Meep, on r2SCAN+rVV10 gives Ta2NiAs (space group P2_1/m) a wire-grid extinction ratio (ER) at λ = 193 nm of 24.0 dB and a wire-grid transmission for the passed polarisation at 193 nm of 32 %.